DFT results

Calculations on rock-salt LiCl (space group Fm-3m) (+1.2% biaxial strain in the (001) plane) with LDA yield a mean electron effective mass of 0.46 electron masses.

With GLLB-SC, we obtain for KYS2 (space group R-3m) a mean electron effective mass of 0.60 electron masses.